## Pt2La2O5 [P42/m]
DFT-r2SCAN results
modulus of rigidity: 58 GPa
Young's modulus (Y): 155 GPa

## Mg4SrLi4 [I4/mmm]
DFT-r2SCAN results
cell volume per atom: 25 Å³ per atom